| compound | symmetry | theory | remark | volume [Å³ per atom] |
|---|---|---|---|---|
| cubic MgNbRh2 | Fm-3m | HISS | - | 15.0 |
| tetragonal NpAu2Sn2 | I4/mmm | DFT-LDA | not the ground state | 22.3 |
| In2CaGe | Fm-3m | PET-OMAD-S (machine-learned potential) | - | 24.7 |
| orthorhombic ZnSnN2 | Pna21 | r²SCAN+D3(BJ) | - | 13.4 |